| formula | space group | theory | remark | transverse speed of sound in a polycrystal [km/s] | elastic Debye temperature [K] |
|---|---|---|---|---|---|
| Cd4HgMgS5Se | Cm | SevenNet-0 (machine-learned potential) | - | 1.708 | 192.3 |
| InGa4AsP4 | I-4 | PET-OMat-S+D3(BJ) (machine-learned potential) | - | 3.053 | 362.4 |
| AgCl5Cu2Li2 | C2/m | DFT (PBE) | - | 1.404 | 168.4 |
| O6SiSnTi | P1 | MACE-MPA-0 (machine-learned potential) | - | 2.115 | 272.5 |
| NaLiPtH4 | I-4m2 | DFT (PBE) | - | 1.526 | 224.7 |
| AgRh3 | Pm-3m | PET-OMat-S (machine-learned potential) | - | 2.571 | 348.8 |
| Co6Ge3Si3Ti | P3m1 | PET-OMat-S (machine-learned potential) | - | 3.933 | 562.1 |
| BiCo4Sb3Zr4 | P-43m | PET-OMat-S (machine-learned potential) | - | 3.029 | 373.1 |
| NaLi5ZnGa2 | Cm | PET-OMat-S (machine-learned potential) | doubtful | 1.830 | 228.2 |
| InB5N6 | P31m | PET-MAD-S 1.6 (machine-learned potential) | - | 6.920 | 1184 |
| AsGa2In2P3 | Amm2 | DFT (PBEsol) | - | 2.832 | 328.6 |
| YMn6Sn2Ge4 | P-6m2 | MACE-MPA-0 (machine-learned potential) | - | 3.038 | 395.4 |
| CSiTa2 | P4/mmm | DFT (PBE) | - | 3.132 | 429.1 |
| Li2BiSbO6 | R3 | vdW-DF-cx | - | 2.392 | 344.8 |
| Ca8Bi4SO | Cmmm | MACE-MPA-0 (machine-learned potential) | - | 2.384 | 253.5 |
| La2Se3Y | Immm | PET-OMAD-S (machine-learned potential) | - | 1.720 | 195.6 |